formula  symmetry  method  result
Fr2NaMo3F12  R-3m  r2SCAN+U  formation energy per atom -2.90 eV/atom
BaEuI4  C2/c  r2SCAN+rVV10 shifted to the HSE06 gap  direct absorption edge (α = 1 μm⁻¹) 3.75 eV; calculated onset energy in excess of the band gap E_g 0.06 eV; direct absorption edge (α = 10 μm⁻¹) 3.86 eV; α_direct at λ = 589 nm 0.00 per μm; ideal solar cell efficiency for a 0.5 μm thick absorber with direct absorption only 0.4 %
TiPd5In4  P4/mmm  r2SCAN  elastic stiffness constant C11 169 GPa; elastic stiffness constant C12 131 GPa; elastic stiffness constant C13 118 GPa; elastic stiffness constant C33 170 GPa; elastic stiffness constant C44 55.2 GPa; elastic stiffness constant C66 66.9 GPa
Na2InNpSe4  P2/m  r2SCAN+rVV10  magnetization 0.23 T; spin polarization at E_F 58 %